DFT results

formula	space group	system	method	result
CaGe7P10	P1, triclinic	-	DD-r²SCANH with spin-orbit coupling	calculated VBM–CBM gap 1.44 eV
strontium lanthanum niobium oxide Sr3LaNb3O12	R3, rhombohedral	-	HSE06	net magnetic moment μ 0.00 μ_B/atom
CuIn2PS2	I-4m2, tetragonal	Vac_Cu center	the study of a defect (r²SCAN+rVV10, against HSE06's band edges)	defect formation energy (DFE) with E_F at the center of the band gap, under defect-favoring growth conditions 0.89 eV
1T-CrTe2	P-3m1, trigonal	-	r²SCAN+rVV10	formation energy per atom -0.36 eV per atom
HgTeSe2	P2_1/c, monoclinic	(11-1) facet	r²SCAN+rVV10	E_surf 0.29 J/m²
Ba2HfTiO6	Fm-3m	(110) surface	r2SCAN	E_surf 1.32 J/m²
BaZnP2O7	P-1, triclinic	-	the study of doping limits (r²SCAN, against HSE06's band edges)	n-type pinning energy below the CBM 1.72 eV; p-type pinning energy relative to the VBM 1.12 eV
Sr-Bi compound SrBi3	Pm-3m, cubic	-	PBEsol	mass density 9.58 g cm⁻³; formation energy with respect to competing phases -17 meV/atom; DOS at the Fermi level 0.43 per eV per atom